MoWRh$_2$Co$_4$ in Amm2 by mBEEF => net moment 0.44 μB per atom
RuAgF$_6$ in P-31c, at 20 GPa by PBEsol => net moment 0.38 μB per atom
MnP in Pnma by PBEsol => net moment 0.62 μB per atom [measured: saturation moment per atom 0.6 μB (low-temperature saturation value)]
RuCo$_2$Ni in Cm, +1.5% shear strain between [100] and [010] by BLYP => net moment 0.75 μB per atom